{"formula": "gas-phase reaction W(NEt2)6 → W(NEt2)5 + NEt2", "xc": "ωB97M-V//PBE0-D3(BJ)", "remark": "not checked against measurements", "reaction enthalpy for bond cleavage at 298 K [kJ/mol]": 155.9, "Gibbs free energy change of the reaction at 298 K and 1 bar [kJ/mol]": 79, "Gibbs free energy change of the reaction at 500 K and 1 bar [kJ/mol]": 28, "Gibbs free energy change of the reaction at 700 K and 1 bar [kJ/mol]": -21}
{"formula": "gas-phase reaction V(NtBu)(NMe2)3 → V(NtBu)(NMe2)2 + NMe2", "xc": "r²SCAN-D4//PBE0-D3(BJ)", "remark": "not checked against measurements", "reaction enthalpy for bond cleavage at 298 K [kJ/mol]": 286.8}
{"formula": "gas-phase reaction MgCp(NHtBu) → MgCp + NHtBu", "xc": "CCSD(T)//PBE0-D3(BJ)", "remark": "not checked against measurements", "reaction enthalpy for bond cleavage at 298 K [kJ/mol]": 327.3}
{"formula": "gas-phase reaction GaBr3(thf) → GaBr3 + THF", "case": "thf: tetrahydrofuran", "xc": "ωB97M-V//PBE0-D3(BJ)", "remark": "this method missed its lab check", "reaction enthalpy for bond cleavage at 298 K [kJ/mol]": 110.0, "Gibbs free energy change of the reaction at 298 K and 1 bar [kJ/mol]": 61, "Gibbs free energy change of the reaction at 500 K and 1 bar [kJ/mol]": 26, "Gibbs free energy change of the reaction at 700 K and 1 bar [kJ/mol]": -9}
{"formula": "gas-phase reaction MoCl5(OEt) → MoCl5 + OEt", "xc": "ωB97M-V//PBE0-D3(BJ) in PySCF", "remark": "not checked against measurements; unsure, as CCSD(T) disagrees", "reaction enthalpy for bond cleavage at 298 K [kJ/mol]": 165.2}
{"formula": "the gas-phase reaction TiCp2Cl2 → TiCp2Cl + Cl", "xc": "ωB97M-V//PBE0-D3(BJ)", "remark": "unsure, as CCSD(T) disagrees", "reaction enthalpy for bond cleavage at 298 K [kJ/mol]": 287.8, "Gibbs free energy change of the reaction at 298 K and 1 bar [kJ/mol]": 243, "Gibbs free energy change of the reaction at 500 K and 1 bar [kJ/mol]": 213, "Gibbs free energy change of the reaction at 700 K and 1 bar [kJ/mol]": 183}
{"formula": "the gas-phase reaction CH3 → CH2 + H", "xc": "ωB97M(2)//PBE0-D3(BJ)", "reaction enthalpy for bond cleavage at 298 K [kJ/mol]": 459.3}
{"formula": "the gas-phase reaction ZnEt2 → ZnEt + Et", "xc": "ωB97M-V//PBE0-D3(BJ)", "remark": "this method missed its lab check; may be wrong, to judge by measurements", "reaction enthalpy for bond cleavage at 298 K [kJ/mol]": 275.3, "Gibbs free energy change of the reaction at 298 K and 1 bar [kJ/mol]": 222, "Gibbs free energy change of the reaction at 500 K and 1 bar [kJ/mol]": 184, "Gibbs free energy change of the reaction at 700 K and 1 bar [kJ/mol]": 147}